DFT results

Q: What does DFT (r2SCAN) give for cubic BN (F-43m) with Ge/(Ge+N) = 3.12% (2.7×10²¹ cm⁻³) (neutral dopants in a periodic supercell, lattice constants fixed at the undoped r2SCAN values, 3m site symmetry, without SOC) (remark: not checked against measurements; another form is close in energy, and other methods may prefer it)?
A: The calculated mean energy of the 2nd-lowest spin-minority impurity band within the band gap above the VB edge is 2.99 eV, the calculated lower edge of the second-lowest minority-spin impurity band in the band gap relative to the VBM is 2.70 eV, the calculated top of the second-lowest minority-spin impurity band in the gap above the valence band edge is 3.27 eV, the filling of the second-lowest spin-minority impurity band within the gap is 0.0 %, the Ge share of the second-lowest minority-spin impurity band in the gap is 36 % and the fraction of the second-lowest minority-spin in-gap impurity band localized on the neighbors of Ge is 28 %.

Task: estimate the HSE06 on r2SCAN geometries result for heavily doped InGaZnO₄ (R3m) in which 1.4×10²¹ selenium atoms per cm³ replace 11.1% of the gallium atoms (crystal with separate Ga and Zn layers, neutral dopants in a periodic supercell, undoped r2SCAN lattice parameters, Cs site symmetry, without SOC) (remark: not checked against measurements; another form is close in energy, and other methods may prefer it).
Answer: calculated mean energy of the 2nd-lowest spin-minority impurity band within the band gap above the VB edge 3.21 eV, calculated lower edge of the second-lowest minority-spin impurity band in the band gap relative to the VBM 3.16 eV, calculated top of the second-lowest minority-spin impurity band in the gap above the valence band edge 3.24 eV, filling of the second-lowest spin-minority impurity band within the gap 0.0 %, Se share of the second-lowest minority-spin impurity band in the gap 53 % and fraction of the second-lowest minority-spin in-gap impurity band localized on the neighbors of Se 29 %